Task: estimate the r2SCAN result for the (11-20) trigonal ordered Ga0.25Al0.75As0.25Sb0.75 surface [P3m1] (thickness t = 4.3 Å).
Answer: electron affinity χ 3.75 eV

Task: estimate the HISS result for the (100) orthorhombic GaAlBAs3 surface [Imm2] (thickness t = 7.5 Å).
Answer: electron affinity χ 4.29 eV